Calculated properties

crystal	symmetry	system	theory	result
tetragonal AlAuGa	No. 99	-	GGA-PBEsol	formation energy -0.19 eV per atom
cubic AsBr3Ca3	No. 221	-	PET-OMat-S (machine-learned potential)	longitudinal sound speed in the polycrystalline material 4.397 km/s; transverse wave speed c_T in a polycrystalline solid 2.625 km/s; θ_D^el 277.4 K
rhombohedral Li6NaSc	No. 166	-	GGA-PBEsol	lattice constant a 4.988 Å; c lattice constant 24.71 Å
hexagonal S2W	No. 194	ultrathin sheet, 1 layer	MS2	conduction-band effective mass 0.32 mₑ